DFT results

1. monoclinic Cd8Si8Sb15P [No. 5]: HSEsol magnetic moment 0.00 μB per atom